[optPBE-vdW] YRu2In2C (space group P4/mmm): cell volume per atom = 18.1 Å^3/atom
[PET-OMat-S (machine-learned potential)] WNi3In2 (space group P4/mmm): formation energy per atom = 0.03 eV/atom
[r2SCAN] Mg3Zn3S2Te3Se (space group Cm), +2% uniaxial strain along [010], other dimensions held (remark: without LO-TO splitting): maximum zone-center phonon frequency (no LO-TO splitting) = 322 cm⁻¹
[r2SCAN] Nb3Au2 (space group I4/mmm), +2.4% biaxial strain in the (001) plane, other dimensions held: electronic DOS in a window of about ±0.2 eV centered on the Fermi energy = 0.662 states/eV per atom, strain-induced change in total energy = 24.89 meV atom⁻¹, mean in-plane stress σ∥ (positive = tensile) = 8.801 GPa
[r2SCAN] AgInGeSe4 (space group I-4), +1.5% uniaxial strain along [001], other dimensions held (remark: without LO-TO splitting): maximum zone-center phonon frequency (no LO-TO splitting) = 270 cm⁻¹
[PBEsol] ScCa2BiO6 (space group R3), +1.12% shear strain between [0001] and [11-20]: lowest q = 0 optical phonon frequency ν_opt (minus sign if imaginary) = 169.4 cm⁻¹, direction-averaged optical dielectric constant = 4.940, directionally averaged long-wavelength refractive index = 2.223
[PBEsol] NaLiSrSiO4 (space group I-4), -2% biaxial strain in the (001) plane: cell volume per atom = 11.7 Å^3/atom
[HISS] KSmSe2 (space group R-3m): magnetization M = 1.25 μ_B/atom
[HSE06] NiCu2SiO4 (space group P2/m), +1.6% uniaxial strain along [001], other dimensions held: lowest q = 0 optical phonon frequency ν_opt (minus sign if imaginary) = 108.2 cm⁻¹
[r2SCAN+D3(BJ)] 1T-VS2 (space group P-3m1), +2.4% uniaxial strain along [11-20], other dimensions held: magnetization M = 0.33 μ_B/atom
[PBEsol] ilmenite SnCdO3: lowest q = 0 optical phonon frequency ν_opt (minus sign if imaginary) = 102.7 cm⁻¹, κl,avg (300 K) = 7.390 W m⁻¹ K⁻¹, κL perpendicular to c at 300 K = 8.240 W m⁻¹ K⁻¹, c-axis lattice thermal conductivity at 300 K = 5.689 W m⁻¹ K⁻¹, average κL at 300 K (isotopically pure) = 7.486 W m⁻¹ K⁻¹
[PET-MAD-S 1.6 (machine-learned potential)] TaZr4HfN6 (space group P3m1): second-order elastic constant C44 = 150.4 GPa, Hill-averaged Poisson ratio = 0.200, speed of sound (longitudinal, polycrystalline) = 6.936 km/s, vt (polycrystal) = 4.248 km/s, elastic Debye temperature θD = 615.5 K
[r2SCAN+rVV10] La2Cu2Zn (space group Immm): cell volume per atom = 21.4 Å^3/atom
[SevenNet-l3i5 (machine-learned potential)] Li2Sr2SSeF2 (space group P4mm): formation energy per atom = -2.50 eV/atom
[r2SCAN] HfPtSi (space group F-43m): lowest q = 0 optical phonon frequency ν_opt (minus sign if imaginary) = 183.5 cm⁻¹
[PBEsol] GaLiSSe (space group I2_12_12_1), -2% biaxial strain in the (010) plane: cell volume per atom = 20.8 Å^3/atom
[r2SCAN] GaIn3TeSe3 (space group Pm) (remark: doubtful): electron effective mass = 0.27 m_0
[PBEsol] Co2MnLu2 (space group Immm): theoretical E_gap = 0.00 eV
[HSE12s+SOC] Nb2VCN2 (space group Amm2): electronic DOS in a window of about ±0.2 eV centered on the Fermi energy = 0.349 states/eV per atom
[rMS-RPBEl] Ag2Pt5Pd (space group Immm), -1.6% uniaxial strain along [001]: cell volume per atom = 15.3 Å^3/atom
[PET-OMat-S (machine-learned potential)] ZnAu3Sc2 (space group P-3m1) (remark: doubtful: the cell is unstable against strain in DFT): second-order elastic constant C11 = 127.7 GPa, second-order elastic constant C12 = 109.5 GPa, second-order elastic constant C13 = 69.43 GPa, second-order elastic constant C33 = 166.8 GPa, second-order elastic constant C44 = 3.21 GPa
[HSE06] AlLuB2O6 (space group R-3): theoretical minimum direct band gap = 7.888 eV
[Stillinger-Weber (force field)] Hg3STeSe (space group P2_1): bulk modulus = 53 GPa
[PBEsol] Ge4Sn2SeTe5 (space group P3m1): theoretical minimum direct band gap = 0.385 eV